DD-RSH-CAM run on zirconium orthosilicate [I41/amd], Ce on the Zr site (remark: not checked against measurements) finished: zero phonon line (hole capture at charge -1) = 4.65 eV, relaxation energy (hole capture at charge -1) = 1.15 eV, mean phonon energy (hole capture at charge -1) = 88 meV, lower bound on the Huang Rhys factor (hole capture at charge -1) = 13.1, classical barrier to nonradiative capture (hole capture at charge -1) = 2.68 eV, emission peak if radiative (hole capture at charge -1) = 3.50 eV